DFT results

Task: estimate the HSE06+BSE result for BaCa2Br6 (space group P-31m).
Answer: refractive index n at 589 nm with electron-hole interaction 1.913

Task: estimate the G0W0+BSE result for MgSc2SnO6 (space group R3).
Answer: refractive index n at 589 nm with electron-hole interaction 2.019

Task: estimate the HSE06+BSE result for ordered Mg0.75Zn0.25Se (space group Amm2) (+1% biaxial strain in the (010) plane).
Answer: refractive index n at 589 nm with electron-hole interaction 2.474

Q: What does HSE06+BSE give for ScCuOS (space group P4/nmm) (at 5 GPa)?
A: The refractive index n at 589 nm with electron-hole interaction is 2.980.

As measured, SrF2 (Fm-3m) has a refractive index of 1.44 (nominal over transparency range).
Q: What does G0W0+BSE give for cubic SrF2 (space group Fm-3m)?
A: The refractive index n at 589 nm with electron-hole interaction is 1.511.

Q: What does HSE06+BSE give for HfSnGe2O8 (space group Cmmm)?
A: The refractive index n at 589 nm with electron-hole interaction is 2.052.